Simulation summary

At the r²SCAN level, orthorhombic GeO8Ti3 (C222) shows a rigidity modulus of 69 GPa and an E of 185 GPa. According to r2SCAN+rVV10, rhombohedral AgInSe2 (R-3m) has a rigidity modulus of 21 GPa and an E of 58 GPa. According to r²SCAN, cubic C3CaNb3 (I4132) has a rigidity modulus of 122 GPa and an E of 299 GPa. At the r²SCAN level, hexagonal N5Ta4Ti (P-62m) shows a rigidity modulus of 191 GPa and an E of 477 GPa. At the r²SCAN level, γ-GeMg2O4 shows a rigidity modulus of 109 GPa and an E of 272 GPa. When it is measured, the shear modulus is 110 GPa (spinel, single crystal, 298 K). At the r²SCAN level, BaO (P63/mmc) shows a rigidity modulus of 22 GPa and an E of 59 GPa. Experiment gives BaO (Fm-3m) a shear modulus of 36 GPa (298 K). At the r²SCAN level, orthorhombic Mg2O4Si (Cmc21) shows a rigidity modulus of 103 GPa and an E of 261 GPa. Experiment gives Mg2O4Si (forsterite, Pnma) a shear modulus of 81 GPa. Experiment gives Mg2O4Si (orthorhombic, Pnma) a Young's modulus of 201 GPa (293 K, polycrystal average from single-crystal data). At the r²SCAN level, cubic perovskite O3SrTa shows a rigidity modulus of 88 GPa and an E of 231 GPa. At the r²SCAN level, ZrTi3O8 (C222) shows a rigidity modulus of 50 GPa and an E of 138 GPa. At the r2SCAN+rVV10 level, monoclinic Ga5NO6 (C2/m) shows a rigidity modulus of 71 GPa and an E of 186 GPa. At the r2SCAN+rVV10 level, rhombohedral KS4Sc3 (R-3m) shows a rigidity modulus of 43 GPa and an E of 109 GPa. At the r²SCAN level, monoclinic Ge2O6Ti (Cc) shows a rigidity modulus of 16 GPa and an E of 37 GPa. At the r²SCAN level, monoclinic Al2Mn3Si4 (C2) shows a rigidity modulus of 129 GPa and an E of 313 GPa. According to r²SCAN, trigonal AlGa2Se3 (P-3c1) has a rigidity modulus of 14 GPa and an E of 34 GPa. According to r²SCAN, Ir32ZnAl31 (R3m) has a rigidity modulus of 125 GPa and an E of 321 GPa. According to r²SCAN, tetragonal F4SrZn (I41/a) has a rigidity modulus of 20 GPa and an E of 55 GPa. At the r²SCAN level, Nb3Fe3Si2 (R-3m) shows a rigidity modulus of 102 GPa and an E of 257 GPa. At the r2SCAN+rVV10 level, orthorhombic Ge3S2Se (Pnma) shows a rigidity modulus of 22 GPa and an E of 53 GPa. At the r2SCAN+rVV10 level, trigonal BaS4Se3 (P3) shows a rigidity modulus of 8 GPa and an E of 20 GPa. At the r²SCAN level, tetragonal Ga5ZnZr2 (I-4m2) shows a rigidity modulus of 75 GPa and an E of 183 GPa. According to r²SCAN, orthorhombic As2CsOTi2 (Pmmn) has a rigidity modulus of 13 GPa and an E of 34 GPa. According to r2SCAN+U, monoclinic BaF5La (C2/c) has a rigidity modulus of 17 GPa and an E of 47 GPa. According to r²SCAN, tetragonal As2BeSi (P-4m2) has a rigidity modulus of 64 GPa and an E of 154 GPa. According to r²SCAN, tetragonal Al9Au2Ba3Pd (P4/nmm) has a rigidity modulus of 35 GPa and an E of 89 GPa.